RuO₄/Cu(111), clean surface, coverage 1.14 × 10¹⁴ cm⁻², molecular state by vdW-DF2 => shortest Ru(adsorbate)-Cu(surface) bond length 2.78 Å
RuCpEt(CO)2 adsorbed on bare Cu2O(111), coverage 0.81 × 10¹⁴ cm⁻², molecular state by r²SCAN+rVV10 (remark: the surface is metastable, as it has a lower form) => shortest Ru(adsorbate)-Cu(surface) bond length 2.58 Å, shortest C(adsorbate)-Cu(surface) bond length 2.00 Å, maximum adsorption-induced Ru–C bond length change 0.072 Å, maximum adsorption-induced C–O bond length change 0.012 Å, largest adsorption-induced change in C-C bond length 0.010 Å